| Crystal | Symmetry | Theory | Remark | Enthalpy of formation [eV/atom] |
|---|---|---|---|---|
| monoclinic Cu2SiSe3 | Cc | GGA-PBEsol | doubtful: it relaxed to a cell whose proportions differ from the given one's by over 8% | -0.28 |
| monoclinic Al4S4TeSe | Cm | r2SCAN+D3(BJ) | - | -1.06 |
| trigonal CsLiIn4Bi2 | P3m1 | optPBE-vdW | doubtful: it includes the strain energy of another functional's geometry | -0.15 |
| tetragonal PdInSn4 | P4/mmm | r2SCAN+SOC | - | -0.07 |
| AgGeSeF | P4/nmm | optB88-vdW | - | -0.85 |
| rhombohedral ZrV3Se8 | R-3m | r2SCAN+rVV10 | - | -0.98 |
| tetragonal Si3CGe2 | P-4m2 | MACE-MPA-0 (machine-learned potential) | doubtful: it relaxed to a cell whose proportions differ from the given one's by over 8% | 0.24 |
| rhombohedral Sb2S2Se | R3m | HSE06+D3(BJ) | - | -0.29 |